r2SCAN+rVV10 predicts that a free-standing (100) slab of polar orthorhombic (Pca21) Hf0.5Zr0.5O2 with 6 cation layers (polar along c, Hf and Zr alternating plane by plane, 1×2 supercell, clean, 2 Dy replacing Hf and 1 missing O per 51 Å² cell, dopants placed in the subsurface cation layer of the face that had the lower vacuum level prior to doping) (remark: not checked against measurements; the doped film is only metastable) has a ⟨ECoN⟩ of Dy of 5.8, a mean Dy–ligand bond length of 2.231 Å, an average Bader charge on the dysprosium atoms of 2.08 e, a distance between the two closest Dy atoms of 3.69 Å, a separation of the closest Dy–V_O pair of 2.01 Å and a mean change of the bond vectors well away from the dopants of 0.02 Å.